Compound  Symmetry  System  Theory  Result
W₂MoC₃Si₃  I4mm  -  PET-MAD-S 1.6 (machine-learned potential)  cell volume per atom 11 Å³/atom
TiNbGe4  F222  at 5 GPa  DFT (r2SCAN)  longest Ti bond length in the first coordination shell 2.911 Å; dilatation ΔV/V -3.408 %
SnSi₆C₇  R3m  +3% biaxial strain in the (0001) plane  DFT (r2SCAN)  average electron effective mass 0.39 mₑ
AuPdIn  P6₃/mmc  -  DFT (PBEsol)  near-Fermi-level density of states (DOS, window half-width ≈ 0.2 eV) 0.334 states/eV per atom